DFT results

rev-vdW-DF2 gives the band of the P-H stretch of PH bonded to Ga, In and P (one mode per cell) at the reacting site before the step Zn(CH3)2(g) + H* → ZnCH3* + CH4(g) (at a surface P atom; with one H on each dimer) on H-terminated In0.5Ga0.5P(001)-(2×2) (in-plane cell area of 1.3 nm²) a harmonic wavenumber of 2306 cm-1.
rev-vdW-DF2 gives AlCl3 adsorbed on the Cl-precovered (7.8 nm⁻²), Al/Ir-terminated IrAl(110) surface (in-plane cell area 1.02 nm²) (remark: this method missed its lab check on clean surfaces; an adsorbed state may be short-lived; it may split as it lands) an adsorption energy (negative if bound) of 0.83 eV and a change in adsorption energy from the clean surface (positive if weaker) of 2.91 eV.
r²SCAN predicts that an O atom (bonded to 2 Ga and 2 Zn; 2.72 Å from the defect) at an O vacancy holding two H (charge 0; as two H on metals; the missing O was bonded to 2 Ga and 1 Zn; nearest metals Ga at 1.7 Å, Ga at 2.0 Å, Zn at 2.4 Å, Zn at 3.0 Å and Zn at 3.3 Å) in amorphous Ga-Zn oxide (Ga:Zn = 1:1) (remark: such values missed their lab check; a learned potential made the glass) has a quadrupole coupling C_Q of ¹⁷O of 4.28 MHz and a field-gradient asymmetry η of 0.43.
r2SCAN with half a core hole predicts that an O atom (neighbours Ga at 1.82 Å (which has 4 O), Ga at 1.88 Å (5 O), Zn at 2.06 Å (5 O)) in amorphous In-Ga-Zn oxide (In:Ga:Zn = 1:4:1) (defect-free, quenched sample 8, 1 eV broadening, energy scale calibrated to ZnO's measured peak) (remark: such values missed their lab check; a learned potential made the glass) has an onset of the O K-edge absorption (where the cross-section reaches 0.25 Mb) of 532.42 eV, a centroid of the O K-edge absorption (over 528 to 548 eV) of 539.21 eV, a peak energy of the O K-edge absorption (1st of 2 peaks) of 535.1 eV and a peak energy of the O K-edge absorption (2nd of 2 peaks) of 538.3 eV.